(100) ZrGa₂Al surface in I-4m2, no. 119, slab thickness = 3.9 Å by HISS -> workfunction 4.2 eV
(110) Hf₂NbGa surface in P4/mmm, no. 123, slab thickness = 12.1 Å by optB88-vdW -> workfunction 4.5 eV
Rh2NiAl4 in R-3m, (0001) surface, 20.0 Å film by GGA-PBEsol -> workfunction 4.4 eV
(11-20) NiAs-type scandium monotelluride surface, slab thickness = 18.2 Å by r2SCAN-L -> workfunction 3.4 eV